{"formula": "PH4Br", "sg": "P4/nmm", "xc": "r2SCAN+rVV10", "P root mean square displacement (1D RMSD) at 298 K [angstrom]": 0.150, "H root mean square displacement (1D RMSD) at 298 K [angstrom]": 0.210, "Br root mean square displacement (1D RMSD) at 298 K [angstrom]": 0.147}
{"formula": "Sr2LaF8", "sg": "Immm", "xc": "r²SCAN", "Sr root mean square displacement (1D RMSD) at 298 K [angstrom]": 0.091, "La root mean square displacement (1D RMSD) at 298 K [angstrom]": 0.089, "F root mean square displacement (1D RMSD) at 298 K [angstrom]": 0.117}
{"formula": "PrNi2", "sg": "Fd-3m", "xc": "r²SCAN", "Pr root mean square displacement (1D RMSD) at 298 K [angstrom]": 0.100, "Ni root mean square displacement (1D RMSD) at 298 K [angstrom]": 0.088}
{"formula": "LaCu2", "sg": "P6/mmm", "xc": "r²SCAN", "La root mean square displacement (1D RMSD) at 298 K [angstrom]": 0.109, "Cu root mean square displacement (1D RMSD) at 298 K [angstrom]": 0.117}
{"formula": "carbon nitride imide (C2HN3)", "xc": "r²SCAN", "C root mean square displacement (1D RMSD) at 298 K [angstrom]": 0.047, "H root mean square displacement (1D RMSD) at 298 K [angstrom]": 0.127, "N root mean square displacement (1D RMSD) at 298 K [angstrom]": 0.050}
{"formula": "CrP", "sg": "Pnma", "xc": "r²SCAN", "Cr root mean square displacement (1D RMSD) at 298 K [angstrom]": 0.063, "P root mean square displacement (1D RMSD) at 298 K [angstrom]": 0.067}
{"formula": "MnPdO4", "sg": "C2/m", "xc": "r2SCAN+U+rVV10", "Mn root mean square displacement (1D RMSD) at 298 K [angstrom]": 0.073, "Pd root mean square displacement (1D RMSD) at 298 K [angstrom]": 0.070, "O root mean square displacement (1D RMSD) at 298 K [angstrom]": 0.082}
{"formula": "ScCu4In", "sg": "F-43m", "xc": "r²SCAN", "Sc root mean square displacement (1D RMSD) at 298 K [angstrom]": 0.084, "Cu root mean square displacement (1D RMSD) at 298 K [angstrom]": 0.082, "In root mean square displacement (1D RMSD) at 298 K [angstrom]": 0.080}
{"formula": "RbO3", "sg": "P2_1/c", "xc": "r²SCAN", "Rb root mean square displacement (1D RMSD) at 298 K [angstrom]": 0.159, "O root mean square displacement (1D RMSD) at 298 K [angstrom]": 0.189}
{"formula": "KPrF4", "sg": "Pnma", "xc": "r²SCAN", "K root mean square displacement (1D RMSD) at 298 K [angstrom]": 0.117, "Pr root mean square displacement (1D RMSD) at 298 K [angstrom]": 0.076, "F root mean square displacement (1D RMSD) at 298 K [angstrom]": 0.104}
{"formula": "Sr6TiRu2O12", "sg": "C2/m", "xc": "r²SCAN", "Sr root mean square displacement (1D RMSD) at 298 K [angstrom]": 0.079, "Ti root mean square displacement (1D RMSD) at 298 K [angstrom]": 0.063, "Ru root mean square displacement (1D RMSD) at 298 K [angstrom]": 0.052, "O root mean square displacement (1D RMSD) at 298 K [angstrom]": 0.088}
{"formula": "LiGdCl4", "sg": "I4_1/a", "xc": "r²SCAN", "Li root mean square displacement (1D RMSD) at 298 K [angstrom]": 0.155, "Gd root mean square displacement (1D RMSD) at 298 K [angstrom]": 0.108, "Cl root mean square displacement (1D RMSD) at 298 K [angstrom]": 0.135}
{"formula": "Mn2FeNbO6", "sg": "R3", "xc": "r2SCAN+U", "Mn root mean square displacement (1D RMSD) at 298 K [angstrom]": 0.082, "Fe root mean square displacement (1D RMSD) at 298 K [angstrom]": 0.069, "Nb root mean square displacement (1D RMSD) at 298 K [angstrom]": 0.063, "O root mean square displacement (1D RMSD) at 298 K [angstrom]": 0.080}
{"formula": "A-site-ordered spinel CuGaCr4S8", "xc": "r²SCAN", "Cu root mean square displacement (1D RMSD) at 298 K [angstrom]": 0.096, "Ga root mean square displacement (1D RMSD) at 298 K [angstrom]": 0.078, "Cr root mean square displacement (1D RMSD) at 298 K [angstrom]": 0.073, "S root mean square displacement (1D RMSD) at 298 K [angstrom]": 0.076}
{"formula": "Gd(SO4)F", "sg": "Pnma", "xc": "r²SCAN", "Gd root mean square displacement (1D RMSD) at 298 K [angstrom]": 0.073, "S root mean square displacement (1D RMSD) at 298 K [angstrom]": 0.079, "O root mean square displacement (1D RMSD) at 298 K [angstrom]": 0.116, "F root mean square displacement (1D RMSD) at 298 K [angstrom]": 0.136}
{"formula": "HgIn2S4 thiospinel", "xc": "r²SCAN", "Hg root mean square displacement (1D RMSD) at 298 K [angstrom]": 0.139, "In root mean square displacement (1D RMSD) at 298 K [angstrom]": 0.114, "S root mean square displacement (1D RMSD) at 298 K [angstrom]": 0.102}
{"formula": "BaLa2Ta2N6", "sg": "I4/mmm", "xc": "r²SCAN", "Ba root mean square displacement (1D RMSD) at 298 K [angstrom]": 0.076, "La root mean square displacement (1D RMSD) at 298 K [angstrom]": 0.071, "Ta root mean square displacement (1D RMSD) at 298 K [angstrom]": 0.059, "N root mean square displacement (1D RMSD) at 298 K [angstrom]": 0.107}
{"formula": "Li2W2O7", "sg": "P-1", "xc": "r²SCAN", "Li root mean square displacement (1D RMSD) at 298 K [angstrom]": 0.130, "W root mean square displacement (1D RMSD) at 298 K [angstrom]": 0.083, "O root mean square displacement (1D RMSD) at 298 K [angstrom]": 0.104}
{"formula": "ZnNi2IrO6", "sg": "R3", "xc": "r2SCAN+U", "Zn root mean square displacement (1D RMSD) at 298 K [angstrom]": 0.082, "Ni root mean square displacement (1D RMSD) at 298 K [angstrom]": 0.066, "Ir root mean square displacement (1D RMSD) at 298 K [angstrom]": 0.055, "O root mean square displacement (1D RMSD) at 298 K [angstrom]": 0.075}
{"formula": "NiPt(BO3)2", "sg": "R-3", "xc": "r2SCAN+U", "Ni root mean square displacement (1D RMSD) at 298 K [angstrom]": 0.061, "Pt root mean square displacement (1D RMSD) at 298 K [angstrom]": 0.046, "B root mean square displacement (1D RMSD) at 298 K [angstrom]": 0.063, "O root mean square displacement (1D RMSD) at 298 K [angstrom]": 0.068}
{"formula": "Rb2Pt(IO3)6", "sg": "R-3", "xc": "r²SCAN", "Rb root mean square displacement (1D RMSD) at 298 K [angstrom]": 0.129, "Pt root mean square displacement (1D RMSD) at 298 K [angstrom]": 0.083, "I root mean square displacement (1D RMSD) at 298 K [angstrom]": 0.095, "O root mean square displacement (1D RMSD) at 298 K [angstrom]": 0.128}
{"formula": "WMo3", "sg": "Fm-3m", "xc": "r²SCAN", "W root mean square displacement (1D RMSD) at 298 K [angstrom]": 0.050, "Mo root mean square displacement (1D RMSD) at 298 K [angstrom]": 0.051}
{"formula": "Eu2H3Cl", "sg": "P-3m1", "xc": "r²SCAN", "Eu root mean square displacement (1D RMSD) at 298 K [angstrom]": 0.098, "H root mean square displacement (1D RMSD) at 298 K [angstrom]": 0.167, "Cl root mean square displacement (1D RMSD) at 298 K [angstrom]": 0.115}
{"formula": "PdSeO3", "sg": "Pnma", "xc": "r²SCAN", "Pd root mean square displacement (1D RMSD) at 298 K [angstrom]": 0.082, "Se root mean square displacement (1D RMSD) at 298 K [angstrom]": 0.085, "O root mean square displacement (1D RMSD) at 298 K [angstrom]": 0.108}
{"formula": "In6Se7", "sg": "P2_1/m", "xc": "r2SCAN+rVV10", "In root mean square displacement (1D RMSD) at 298 K [angstrom]": 0.137, "Se root mean square displacement (1D RMSD) at 298 K [angstrom]": 0.116}
{"formula": "C4H8Cl2NpO3", "sg": "C2/c", "xc": "r2SCAN+rVV10", "Np root mean square displacement (1D RMSD) at 298 K [angstrom]": 0.129, "H root mean square displacement (1D RMSD) at 298 K [angstrom]": 0.263, "C root mean square displacement (1D RMSD) at 298 K [angstrom]": 0.184, "O root mean square displacement (1D RMSD) at 298 K [angstrom]": 0.162, "Cl root mean square displacement (1D RMSD) at 298 K [angstrom]": 0.182}
{"formula": "Sc2SeS2", "sg": "Immm", "xc": "r²SCAN", "Sc root mean square displacement (1D RMSD) at 298 K [angstrom]": 0.087, "Se root mean square displacement (1D RMSD) at 298 K [angstrom]": 0.117, "S root mean square displacement (1D RMSD) at 298 K [angstrom]": 0.086}
{"formula": "K2YF5", "sg": "Pnma", "xc": "r²SCAN", "K root mean square displacement (1D RMSD) at 298 K [angstrom]": 0.124, "Y root mean square displacement (1D RMSD) at 298 K [angstrom]": 0.090, "F root mean square displacement (1D RMSD) at 298 K [angstrom]": 0.123}
{"formula": "CuAl5Se8", "sg": "C2", "xc": "r²SCAN", "Cu root mean square displacement (1D RMSD) at 298 K [angstrom]": 0.133, "Al root mean square displacement (1D RMSD) at 298 K [angstrom]": 0.100, "Se root mean square displacement (1D RMSD) at 298 K [angstrom]": 0.101}
{"formula": "BaAuS6", "sg": "P-1", "xc": "r2SCAN+rVV10", "Ba root mean square displacement (1D RMSD) at 298 K [angstrom]": 0.148, "Au root mean square displacement (1D RMSD) at 298 K [angstrom]": 0.113, "S root mean square displacement (1D RMSD) at 298 K [angstrom]": 0.132}
{"formula": "triclinic Mg2B2O5", "xc": "r²SCAN", "Mg root mean square displacement (1D RMSD) at 298 K [angstrom]": 0.073, "B root mean square displacement (1D RMSD) at 298 K [angstrom]": 0.069, "O root mean square displacement (1D RMSD) at 298 K [angstrom]": 0.078}
{"formula": "SbBO4", "sg": "I4_1/amd", "xc": "r²SCAN", "Sb root mean square displacement (1D RMSD) at 298 K [angstrom]": 0.047, "B root mean square displacement (1D RMSD) at 298 K [angstrom]": 0.060, "O root mean square displacement (1D RMSD) at 298 K [angstrom]": 0.065}